Crystal & Symmetry & Case & Method & Result \\
\hline
Ti3Cu3O & Fd-3m & - & DFT (r2SCAN) & crystal elongation from the Wulff construction 1; flatness of the equilibrium crystal shape 1; weighted surface energy of the Wulff shape 1.97 J/m2; ΔEf (5 nm particle) -0.726 eV/atom; equilibrium crystal shape (ECS) sphericity Ψ 0.98 \\
In3AlN4 & Cm & interstitial C & DFT (r2SCAN) & volume change on inserting one C atom 14.4 Å^3; change in total magnetic moment of the cell on adding one C atom 1.89 μ_B \\
KGeTaO5 & C2/c & - & hybrid DFT (HSE06) & computed energy band gap 5.01 eV \\
PrNiBi2 (113) & P4/nmm & spin-restricted & DFT (r2SCAN) & surface energy σ 0.74 J/m2 \\
Na8SnSb4 (111) & Fd-3m & - & r2SCAN+rVV10 & surface energy σ 0.31 J/m2 \\
Ga4TiO8 & C2/m & interstitial Li & the study of a defect (r2SCAN, against HSE06's band edges, with one trapped carrier's self-interaction removed) & defect formation energy E_f (EF at midgap, most favorable chemical potentials) -0.78 eV; interstitial formation energy at mid-gap (elemental reference) -3.12 eV \\
Ag2CdGeTeS3 & Cm & - & hybrid DFT (HSE06) & computed lowest direct bandgap 1.19 eV; computed Eg^SOC 1.12 eV \\
TlAg15Ga16Se24S8 & P1 & (010) surface & DFT (r2SCAN) & surface energy σ 0.47 J/m2 \\